DFT-PBEsol run on monoclinic HfSiO4 in P2, no. 3 (remark: doubtful) finished: hole eff. mass (directional harmonic avg.) = 2.215 m_0
DFT-r2SCAN run on trigonal ordered Sc0.5Ga0.5N in P3m1, no. 156, at the lattice parameters of InGaN2 (remark: doubtful) finished: hole eff. mass (directional harmonic avg.) = 0.872 m_0
DFT-PBEsol run on MnGeO3 ilmenite, -2% strain applied along the [0001] axis (remark: doubtful) finished: hole eff. mass (directional harmonic avg.) = 2.319 m_0
DFT-PBEsol run on cubic BaTiO3 in Pm-3m, no. 221, at the lattice parameters of PbTiO3 (remark: doubtful) finished: hole eff. mass (directional harmonic avg.) = 1.067 m_0
DFT (LDA) run on cubic Mg3Y2As4 in P-43m, no. 215, -0.75% equibiaxial strain in (001) finished: hole eff. mass (directional harmonic avg.) = 0.430 m_0, E_strained − E_unstrained = 0.846 meV atom⁻¹, half-trace of the in-plane stress tensor (compression negative) = -0.666 GPa
PBE+D3(BJ) run on orthorhombic CaZnAsI in Pmm2, no. 25 (remark: doubtful) finished: hole eff. mass (directional harmonic avg.) = 1.746 m_0
DFT-PBE run on Ag2Li3Cl4Br in R3m finished: hole eff. mass (directional harmonic avg.) = 1.594 m_0
DFT-PBEsol run on monoclinic TaNS in C2/m, no. 12 finished: hole eff. mass (directional harmonic avg.) = 1.087 m_0
DFT-PBE run on rhombohedral CdZrO3 in R3c, no. 161, -3% strain applied along the [1-100] axis finished: hole eff. mass (directional harmonic avg.) = 2.256 m_0
DFT (LDA) run on monoclinic ordered Ga1.5Al0.5O3 in Cm, no. 8, -1.5% equibiaxial strain in (010) (remark: doubtful) finished: hole eff. mass (directional harmonic avg.) = 0.873 m_0
DFT-PBE run on wurtzite AlSb in P63mc, no. 186, +1% (11-20) biaxial strain, out-of-plane dimension fixed finished: hole eff. mass (directional harmonic avg.) = 0.183 m_0, E_strained − E_unstrained = 2.164 meV atom⁻¹, half-trace of the in-plane stress tensor (compression negative) = 1.160 GPa [experimental value: unstrained AlSb (zincblende, F-43m): hole mass = 0.4 m_e (300 K)]
DFT-PBE run on rhombohedral Cd2Zn3S4Se in R3m, no. 160, -3.6% equibiaxial strain in (0001) finished: hole eff. mass (directional harmonic avg.) = 0.308 m_0, E_strained − E_unstrained = 21.15 meV atom⁻¹, half-trace of the in-plane stress tensor (compression negative) = -4.187 GPa
PBE+U run on ZrWO5 in Pmc21 (remark: doubtful) finished: hole eff. mass (directional harmonic avg.) = 3.759 m_0
LDA (VWN) run on anatase (TiO2), -2% equibiaxial strain in (110) (remark: doubtful) finished: hole eff. mass (directional harmonic avg.) = 1.384 m_0 [experimental value: unstrained TiO2 (anatase, I41/amd): hole mass = 0.8 m_e (298 K)]
PBE+D3(BJ) run on MgZn2O3 in Cmc21, -3% biaxial strain in the (001) plane (remark: doubtful) finished: hole eff. mass (directional harmonic avg.) = 0.780 m_0
DFT (LDA) run on monoclinic PbCdCl4 in P2/m, no. 10 finished: hole eff. mass (directional harmonic avg.) = 1.357 m_0
DFT-r2SCAN run on trigonal CaZn2N2 in P-3m1, no. 164, at the lattice parameters of SrZn2N2 finished: hole eff. mass (directional harmonic avg.) = 0.246 m_0
DFT (LDA) run on orthorhombic LiGePO5 in Pnma, no. 62 (remark: doubtful) finished: hole eff. mass (directional harmonic avg.) = 2.438 m_0
DFT-PBE run on GaAl3O6 in R3, +2.4% biaxial strain in the (0001) plane, other dimensions held finished: hole eff. mass (directional harmonic avg.) = 2.078 m_0, E_strained − E_unstrained = 17.14 meV atom⁻¹, half-trace of the in-plane stress tensor (compression negative) = 12.43 GPa
DFT-r2SCAN run on monoclinic BaSnS2 in P21/c, no. 14, +2% strain applied along the [010] axis finished: hole eff. mass (directional harmonic avg.) = 0.494 m_0, E_strained − E_unstrained = 1.441 meV atom⁻¹, uniaxial stress σ (positive in tension) = 0.754 GPa
DFT-PBEsol run on HfWO5 in Pmn21 (remark: doubtful) finished: hole eff. mass (directional harmonic avg.) = 1.478 m_0
DFT-PBEsol run on monoclinic ordered Sc0.8In0.2N in C2/m, no. 12, -1.5% strain along [010], no Poisson relaxation finished: hole eff. mass (directional harmonic avg.) = 0.505 m_0, E_strained − E_unstrained = 3.446 meV atom⁻¹, uniaxial stress σ (positive in tension) = -6.548 GPa
BLYP run on rhombohedral InGaZnO4 in R3m, no. 160 finished: hole eff. mass (directional harmonic avg.) = 0.935 m_0
DFT-PBE run on trigonal LuYO3 in P3m1, no. 156 finished: hole eff. mass (directional harmonic avg.) = 0.838 m_0, G_VRH = 40.44 GPa, VRH-averaged elastic modulus E = 111.1 GPa, elastic modulus C11 = 251.3 GPa, elastic modulus C12 = 144.3 GPa, elastic modulus C13 = 95.65 GPa
DFT-r2SCAN run on monoclinic Ga2AlBAs4 in Cm, no. 8 finished: hole eff. mass (directional harmonic avg.) = 0.171 m_0
DFT-PBE run on rhombohedral LaScAl2O6 in R32, no. 155 finished: hole eff. mass (directional harmonic avg.) = 1.022 m_0
rev-vdW-DF2 run on rhombohedral GeBi2SeTe3 in R3m, no. 160 finished: hole eff. mass (directional harmonic avg.) = 0.188 m_0
PBE+D3(BJ) run on rhombohedral Bi3InS3Se3 in R3m, no. 160, +1% equibiaxial strain in (001) finished: hole eff. mass (directional harmonic avg.) = 0.614 m_0, E_strained − E_unstrained = 1.425 meV atom⁻¹, half-trace of the in-plane stress tensor (compression negative) = 0.898 GPa
PW91 run on orthorhombic ordered Hf0.75Ti0.25O2 in C222, no. 21 (remark: doubtful) finished: hole eff. mass (directional harmonic avg.) = 2.838 m_0
DFT (LDA) run on tetragonal ordered Zr0.75Hf0.25O2 in P4/mmm, no. 123 finished: hole eff. mass (directional harmonic avg.) = 0.745 m_0
rev-vdW-DF2 run on Sn2BiTaO6 in Pmm2 (remark: doubtful) finished: hole eff. mass (directional harmonic avg.) = 2.098 m_0
DFT-r2SCAN run on trigonal GeGa2Sb2S7 in P3m1, no. 156 finished: hole eff. mass (directional harmonic avg.) = 0.628 m_0